HSE gives interstitial O paired with a W-for-Hf substitution in hafnium zirconate (space group Pc) (polar orthorhombic phase, Hf and Zr in alternate (001) planes, charge +1, spin 1/2, about C1 symmetry, nucleus: W with 7 O at 1.91 to 2.10 Å, part of the defect, 1.95 Å from the atom with the most spin) (remark: transition-metal guests' couplings missed their lab check; this charge is never the stable one; the PAW potential made test molecules' isotropic parts too large; the isotropic part lacks core polarization; in a test radical the isotropic part was over 25% off the all-electron value) an isotropic hyperfine parameter a for ¹⁸³W of -32.6 MHz.
HSE gives a W-for-Hf substitution paired with a Sn-for-Hf substitution in baddeleyite-type hafnium dioxide (charge 0, spin 1, about C1 symmetry, nucleus: W with 7 O at 2.02 to 2.19 Å, part of the defect and with the most spin) (remark: transition-metal guests' couplings missed their lab check; much of the isotropic part may be the PAW potential's error; the PAW potential made test molecules' isotropic parts too large; the orbital term is left out, and may be large; the isotropic part lacks core polarization; in a test radical the isotropic part was over 25% off the all-electron value) an isotropic hyperfine parameter a for ¹⁸³W of -178 MHz.